DFT results

BaSrIn2Al2Te8 [P422] was studied in r2SCAN+rVV10 (remark: doubtful: it includes the strain energy of another functional's geometry), where its mixing energy relative to BaInAlTe₄ and SrInAlTe₄ in the P4/nbm structure equals 0.684 meV atom⁻¹.